Q: What does r2SCAN+rVV10 give for BiPSr3 (No. 62) (at 300 K)?
A: The frequency ω at which the normalized cumulative κ_L reaches 50% is 34 cm-1 and the frequency ω at which the normalized cumulative κ_L reaches 90% is 149 cm-1.

Task: estimate the r2SCAN+rVV10 result for Ca4P2Te (Fd-3m) (at 600 K).
Answer: frequency ω at which the normalized cumulative κ_L reaches 50% 42 cm-1 and frequency ω at which the normalized cumulative κ_L reaches 90% 130 cm-1

Task: estimate the DFT-r2SCAN result for LiO4PSr (No. 169) (at 600 K).
Answer: frequency ω at which the normalized cumulative κ_L reaches 50% 45 cm-1 and frequency ω at which the normalized cumulative κ_L reaches 90% 170 cm-1

Q: What does r2SCAN+rVV10 give for MoSe6Te2W3 (No. 187) (at 300 K)?
A: The frequency ω at which the normalized cumulative κ_L reaches 50% is 64 cm-1 and the frequency ω at which the normalized cumulative κ_L reaches 90% is 107 cm-1.

Task: estimate the DFT-r2SCAN result for RuS2 (No. 58) (at 600 K).
Answer: frequency ω at which the normalized cumulative κ_L reaches 50% 122 cm-1 and frequency ω at which the normalized cumulative κ_L reaches 90% 272 cm-1

Task: estimate the DFT-r2SCAN result for half-Heusler PbPdZr (at 600 K).
Answer: frequency ω at which the normalized cumulative κ_L reaches 50% 43 cm-1 and frequency ω at which the normalized cumulative κ_L reaches 90% 88 cm-1

Q: What does r2SCAN+rVV10 give for SiTe3Y (No. 162) (at 600 K)?
A: The frequency ω at which the normalized cumulative κ_L reaches 50% is 32 cm-1 and the frequency ω at which the normalized cumulative κ_L reaches 90% is 66 cm-1.

Q: What does r2SCAN+rVV10 give for MgAl2S4 (R-3m) (at 300 K)?
A: The frequency ω at which the normalized cumulative κ_L reaches 50% is 90 cm-1 and the frequency ω at which the normalized cumulative κ_L reaches 90% is 173 cm-1.